Simulation summary

r2SCAN+rVV10 predicts that a surface As atom (bonded to H, 2 Ga and In; 0.6 Å below the adsorbate-free surface's top heavy atom) beside reacted HBr (split into Br (on In) and H (on As)) on bare In0.5Ga0.5As (110) substrate (0.69 nm⁻² coverage) (remark: the alloy is an ordered stand-in; other products may be lower) has a bond length As-H of 1.51 Å, a shortest bond length As-Ga of 2.47 Å, a longest bond length As-Ga of 2.51 Å and a bond length As-In of 2.64 Å.